crystal & space group & system & theory & remark & result \\
\hline
ferroelectric lithium niobate & R3c & point defect Niᵢ & DD-RSH-CAM & a further charge may be stable; a lower state may be missing; this method missed its lab check & highest stable charge 4 e; lowest stable charge 0.00 e \\
amorphous InGaZnO4 & - & Ga atom (neighbours O at 1.91, 1.93, 2.05, 2.07 and 2.13 Å; H at 1.62 Å; nearest metal In at 2.97 Å; 1.62 Å from the defect) at an O vacancy holding one H (charge -1; as H on metal; the missing O was bonded to 3 In and 1 Ga; nearest metals In at 1.6 Å, In at 1.8 Å, In at 2.2 Å, Zn at 3.5 Å and Ga at 3.6 Å) & r²SCAN & such values missed their lab check; a learned potential made the glass; metals trap two of the electrons, and in HSE06 such forms are almost never as stable as charge +1; the sign means little, as η is near 1 & quadrupole coupling C_Q of ⁷¹Ga 19.2 MHz; field-gradient asymmetry η 0.97 \\
monoclinic ZrO₂ (P21/c) alloyed with La and W at 6.25% and 3.12% of the metal sites, respectively & - & cell and ions relaxed to zero stress, single Zr₂₉La₂WO₆₄ SQS cell & HSE & not checked against measurements & shortest edge of the pseudocubic cell 5.191 Å; middle edge of the pseudocubic cell 5.199 Å; longest edge of the pseudocubic cell 5.396 Å \\
one Y atom on free-standing pristine monolayer 1T-PtS2 & - & at its deepest site & r2SCAN+rVV10 & - & distance from the sheet's mid-plane 0.82 Å; Bader charge of Y 1.96 e; Hirshfeld moment of Y 0.01 μB; net spin moment 1 μB; shortest Y-S distance 2.58 Å; shortest Y-Pt distance 2.62 Å \\
O_i in a-In-Ga-O (In:Ga = 1:2) & - & mean over sites, Fermi level at the conduction band minimum, against ½O₂ & HSE06 (relaxed in HSE06) & a learned potential made the glass; not checked against measurements, and a related check on crystals missed & formation energy (charge 0) 1.03 eV; formation energy (charge -1) 0.18 eV; formation energy (charge -2) -1.45 eV \\
electron-attachment-induced fragmentation of vapor-phase TaF₃(NH₂) into TaF₂(NH₂)⁻ and neutral F & - & - & B2GP-PLYP-D3(BJ)//ωB97X-D3(BJ) & not checked against measurements & thermochemical threshold energy at 0 K 5.16 eV \\
single F atom on a pristine freestanding h-BN monolayer & - & - & RPBE-D3(0) on r2SCAN+rVV10 geometries & barely checked against measurements & binding energy (at its deepest site, against the free atom, positive if bound) 1.80 eV; energy relative to ½ F2 (at its deepest site) -0.82 eV \\
adsorbed CH₃CH on Si-terminated C54-TiSi₂(111) & - & - & RPBE//rev-vdW-DF2 & the same calculation in rev-vdW-DF2 missed its lab check & formation energy (against CH4(g) and H2(g)) 2.21 eV \\
gas-phase ion-pair formation e⁻ + SnCl3(acac) → SnCl2(acac)⁺ + Cl⁻ + e⁻ & - & acac: acetylacetonato & B2GP-PLYP-D3(BJ)//ωB97X-D3(BJ) & not checked against measurements & thermochemical threshold energy at 0 K 6.55 eV \\
clean Ru(0001) surface & - & band of the in-plane vibration of H bonded to three Ru (2 modes per cell) at the reacting site before the step F* + H* → HF (earlier: HF dissociates at a bond to H), supercell cross-section 1.0 nm² & r2SCAN+rVV10 & not checked against measurements & infrared intensity (per cell, field normal to the surface) 0.0 km/mol \\
dissociation of adsorbed CH₂CHC into adsorbed CH₂CC and H on Ir(211) & - & - & rev-vdW-DF2 & this method missed its lab check & activation barrier from the adsorbed reactant 0.42 eV \\
electron-impact fragmentation of FeCl(CO)₄ gas into the anion FeCl(CO)₃⁻ and the cation CO⁺ & - & - & r2SCAN-D4//ωB97X-D3(BJ) & not checked against measurements; the double hybrid and the other functionals disagree & thermochemical threshold energy at 0 K 12.11 eV \\
clean Cu(111) surface & - & reaction C2H5S* + H2O → EtSH + OH* at a full inhibitor layer of ethanethiol (bound by EtSH → C2H5S* + ½ H2; 6.1 per nm²), A = 1.48 nm², P = 10 Pa & transition-state theory on rev-vdW-DF2//r2SCAN+rVV10 & r2SCAN+rVV10 missed its lab check on layers' densities and losses; a lower path may exist & Arrhenius activation energy of the reaction from the adsorbed state (250 °C) 0.88 eV; log10 of the rate constant of the reaction from the adsorbed state in s⁻¹ (250 °C) 0.7; log10 of the reverse rate constant in s⁻¹ (250 °C) 12.8; log10 of the reaction probability per collision (250 °C) -14.9 \\
amorphous In-Ga-Zn-O (In:Ga:Zn = 2:1:3) & - & Zn atom (neighbours O at 1.90, 1.95 and 1.96 Å; nearest metal Ga at 2.88 Å; 1.91 Å from the defect) at an O vacancy (charge +1; the missing O was bonded to 1 Ga and 3 Zn; nearest metals Ga at 1.8 Å, Zn at 1.9 Å, Zn at 2.4 Å, Zn at 2.4 Å and Zn at 3.3 Å) & r²SCAN & not checked against measurements; a learned potential made the glass; it may ionize in a larger cell; the isotropic part lacks core polarization; this form is never the stable one in HSE06 & isotropic ⁶⁷Zn hyperfine coupling 129 MHz; principal ⁶⁷Zn hyperfine value (smallest in size) 120 MHz; principal ⁶⁷Zn hyperfine value (middle in size) 121 MHz; principal ⁶⁷Zn hyperfine value (largest in size) 145 MHz \\
reaction H2* + Br* → HBr* + H* on Si-terminated TiSi(210) (axes b < c < a) & - & - & harmonic transition-state theory on RPBE//rev-vdW-DF2 & - & log10 of the forward rate constant in s⁻¹ (200 °C, per site at unit coverages) -1.8; log10 of the forward rate constant in s⁻¹ (300 °C, per site at unit coverages) 0.8; log10 of the forward rate constant in s⁻¹ (400 °C, per site at unit coverages) 2.7; log10 of the backward rate constant in s⁻¹ (300 °C, per site at unit coverages) 10.7 \\
BaIn2 & Imma & r2SCAN structure, axes a < b < c & HSE06 + Boltzmann transport with a constant mean free path & not checked against measurements & transverse orbital magnetoresistance Δρ/ρ (averaged over three axes, with field times mean free path at 100 T nm) 4.4 %; transverse orbital magnetoresistance Δρ/ρ (averaged over three axes, with field times mean free path at 1000 T nm) 160 %; longitudinal orbital magnetoresistance Δρ/ρ (averaged over three axes, with field times mean free path at 100 T nm) 1.9 %; longitudinal orbital magnetoresistance Δρ/ρ (averaged over three axes, with field times mean free path at 1000 T nm) 28 % \\
La substituting for Hf paired with an O vacancy at the 180° domain wall on (010) in polar orthorhombic (Pca2₁) Hf₀.₅Zr₀.₅O₂ & - & opposite sign of tetragonal distortion in the two domains, no polar-layer offset, local Pbca structure, cations layered along [001], defect of charge +1 at fractional coordinates (0, 0, 0) and (0.25, -0.25, -0.25) of the paraelectric parent, 3-coordinated oxygen site, wall area 53 Å² per defect, oxygen crosses the cation plane as the wall moves & r2SCAN on r2SCAN+rVV10 geometries & not checked against measurements & barrier for the same area of wall without the defect 0.774 eV \\
beta-silicon nitride & P6₃/m & (B_Si + C_N) complex, charge state +1, C1 symmetry & PBEsol at r2SCAN's lattice & - & mean distance from B to 3 N neighbours (for the defect's B) 1.488 Å; bond length C-N (at the defect) 1.528 Å \\
gaseous Sn(iPr) & - & name: isopropyltin & binary-encounter-Bethe (BEB) theory on Hartree-Fock orbitals with an ωB97M-V threshold & not checked against measurements & total electron-impact ionization cross section at 50 eV 13.0 Å²; total electron-impact ionization cross section at 70 eV 13.1 Å²; total electron-impact ionization cross section at 100 eV 12.3 Å²; total electron-impact ionization cross section at 200 eV 9.21 Å²; total electron-impact ionization cross section at 500 eV 5.19 Å²; total electron-impact ionization cross section at 1000 eV 3.09 Å² \\
otherwise H-covered 4H-SiC(0001̄) & - & reaction Cl* + H* → HCl(g) (recombinative desorption) at two neighbouring top atoms (C-Cl and C-H), periodic surface cell, 0.98 nm² & r2SCAN+rVV10 & not checked against measurements; its electronic state is in doubt & reaction energy (to the adsorbed products, before desorption) 3.29 eV; desorption energy of the gaseous product 0.17 eV \\
freestanding HfO₂ membrane with (101) faces and 8 cation layers, derived from the monoclinic P21/c polymorph & - & H₂O uptake: 2 per 41 Å² per face & one-shot HSE06 on r2SCAN+rVV10 orbitals and geometries & the same calculation in r2SCAN+rVV10 missed its lab check & surface energy (mean of both faces, relative to the crystal and free H2O at 0 K) 0.32 J/m2; energy change from the bare film (per H2O taken up, negative if favorable) -1.770 eV \\
single-silanol-terminated (101) surface of α-cristobalite SiO₂ with a hydroxyl density of 4.9 nm⁻² & - & etch step (*O)2SiF2 + CH3F(g) → (*O)SiF3 + *OCH3 (CH3F breaking the Si-O back bond; once the site has reacted with 1 HF), supercell cross-section 1.63 nm² & rev-vdW-DF2//r2SCAN+rVV10 & r2SCAN+rVV10 missed its lab check on barriers & activation barrier (from the adsorbed state) 2.47 eV; transition-state energy (relative to the separated reactants) 2.04 eV; reverse barrier 2.28 eV \\
a-Al₂O₃ (7.2 OH/nm²) & - & reaction Mo(CO)6 → Mo(CO)5* + CO at a full inhibitor layer of (dimethylamino)dimethyl(octyl)silane (bound by SiMe2(nOct)(NMe2) + H* → SiC10H23* + C2H7N; 2.7 per nm²), less one molecule per cell,, simulation cell cross-section 1.11 nm² & optB88-vdW//r2SCAN+rVV10 & not checked against measurements; an unconfirmed saddle; one patch of a glass that a learned potential made; the slab has a lower form & transition-state energy (relative to the separated reactants) 1.01 eV; activation barrier (from the adsorbed state) 1.76 eV \\
the reaction Mo((CH3)3CN)2Cl2* + B* → Mo((CH3)3CN)2Cl* + BCl* on Mo(110) & - & - & r2SCAN+rVV10//rev-vdW-DF2 & the same calculation in rev-vdW-DF2 missed its lab check; the barrier may be far too high, as the path may not begin at the reactant's lowest pose & activation barrier from the separately adsorbed reactants 1.09 eV \\